Simulation summary

crystal, case, functional, remark, q_Bader of the reacting Ru atom at the transition state [e], q_Bader of the reacting C atom at the transition state [e], q_Bader of the reacting H atom at the transition state [e]
pristine Ru(0001), "reaction Hf(OtBu)4 → C16H35HfO4* + H* (by C-H scission; Hf(OtBu)4 = tetrakis(tert-butoxo)hafnium) at a full inhibitor layer of bis(dimethylamino)dimethylsilane (bound by SiMe2(NMe2)2 → SiC6H17N2* + ½ H2; 1.9 per nm²), 1.57 nm² surface unit cell", r2SCAN+rVV10, "the inhibitors move aside, over an unknown barrier", 0.08, -0.18, -0.07